Computed values

Y$_2$RuAgC (space group No. 123), tantalum at the yttrium position (Ta$_\text{Y}$), 1/12 substitution by DFT (r2SCAN) → ΔE$_{sub}$ 1.80 eV
Mg$_3$La$_4$Ge (space group No. 123), lead at the magnesium position (Pb$_\text{Mg}$) (14-fold site), 1/12 substitution by PET-MAD-S 1.6 (machine-learned potential) → ΔE$_{sub}$ -1.40 eV
Ca2Ir2GaSi (space group P4mm), Na substituting for Ca (8-fold site), 1 in 8 by DFT (r2SCAN) → ΔE$_{sub}$ 0.94 eV
KTaO3 (space group Pm-3m), Y substituting for Ta, 1 in 7 by DFT-PBEsol → ΔE$_{sub}$ 3.51 eV
IrSn (space group No. 164), beryllium at the tin position (Be$_\text{Sn}$), 1/18 substitution by DFT (r2SCAN) → ΔE$_{sub}$ 1.24 eV
CaCo$_6$As$_4$ (space group No. 187), iron at the cobalt position (Fe$_\text{Co}$) (11-fold site), 1/18 substitution by MACE-MPA-0 (machine-learned potential) → ΔE$_{sub}$ 0.04 eV
AgHgSBr (space group Pmma), Te substituting for S, 1 in 8 by DFT (r2SCAN) → ΔE$_{sub}$ 0.24 eV
Y$_4$Cu$_2$ZnGa (space group No. 166), lead at the gallium position (Pb$_\text{Ga}$), 1/4 substitution by PET-OMat-S (machine-learned potential) → ΔE$_{sub}$ 0.36 eV
Ta$_2$W (space group No. 12), niobium at the tungsten position (Nb$_\text{W}$), 1/12 substitution by DFT (r2SCAN) → ΔE$_{sub}$ 0.22 eV
Zr$_5$NbCN$_5$ (space group No. 123), antimony at the niobium position (Sb$_\text{Nb}$), 1/4 substitution by r²SCAN+SOC (remark: doubtful: it includes the strain energy of another functional's geometry) → ΔE$_{sub}$ 5.55 eV
CuInSiSe$_4$ (space group No. 82), gallium at the silicon position (Ga$_\text{Si}$), 1/5 substitution by DFT-PBEsol → ΔE$_{sub}$ 0.30 eV
C15 TiCo2 (space group Fd-3m), Ir substituting for Co, 1 in 16 by r²SCAN+rVV10 → ΔE$_{sub}$ -0.73 eV
rutile GeO$_2$ (space group No. 136), zinc at the germanium position (Zn$_\text{Ge}$), 1/16 substitution by r²SCAN+rVV10 (remark: doubtful: it includes the strain energy of another functional's geometry) → ΔE$_{sub}$ 4.85 eV
Ga$_6$Te$_5$Se, mercury at the gallium position (Hg$_\text{Ga}$) (site 2 of 6) in a sheet, 1/18 substitution by MACE-MPA-0 (machine-learned potential) → ΔE$_{sub}$ 0.69 eV
Rh$_3$NiAl$_4$ (space group No. 123), iridium at the rhodium position (Ir$_\text{Rh}$) (14-fold site), 1/12 substitution by PET-OMat-S (machine-learned potential) → ΔE$_{sub}$ 0.22 eV
Zr6NbAu (space group C2/m), In substituting for Au, 1 in 4 by PET-MAD-S 1.6 (machine-learned potential) → ΔE$_{sub}$ 0.31 eV
ZrPt$_2$S$_3$Se$_3$ (space group No. 156), arsenic at the selenium position (As$_\text{Se}$) (site 2 of 3), 1/12 substitution by PET-OMat-S+D3(BJ) (machine-learned potential) → ΔE$_{sub}$ 0.43 eV
MgCd$_2$HgTe$_4$ (space group No. 38), gallium at the cadmium position (Ga$_\text{Cd}$), 1/8 substitution by r²SCAN+SOC (remark: doubtful: it includes the strain energy of another functional's geometry) → ΔE$_{sub}$ 1.16 eV
CsLi$_2$BiBr$_6$ (space group No. 148), sodium at the lithium position (Na$_\text{Li}$), 1/6 substitution by DFT (r2SCAN) → ΔE$_{sub}$ -0.11 eV
Pb2STe (space group Pmc21), Bi substituting for Pb (6-fold site), 1 in 16 by DFT-PBEsol → ΔE$_{sub}$ 0.81 eV
HfTa3C4 (space group I4/mmm), V substituting for Ta (site 1 of 2), 1 in 12 by BEEF-vdW (remark: doubtful: it includes the strain energy of another functional's geometry) → ΔE$_{sub}$ 0.72 eV
TaSe2 (space group P-6m2), C substituting for Se (site 1 of 4), 1 in 32 by SevenNet-l3i5 (machine-learned potential) (remark: doubtful: it includes the strain energy of another functional's geometry) → ΔE$_{sub}$ 3.30 eV
Ca$_5$ZnO$_6$ (space group No. 12), indium at the calcium position (In$_\text{Ca}$) (site 3 of 3), 1/20 substitution by DFT (r2SCAN) → ΔE$_{sub}$ 4.96 eV
2H-MoSe$_2$, nickel at the molybdenum position (Ni$_\text{Mo}$), 1/8 substitution by DFT-PBEsol (remark: doubtful: it includes the strain energy of another functional's geometry) → ΔE$_{sub}$ 3.34 eV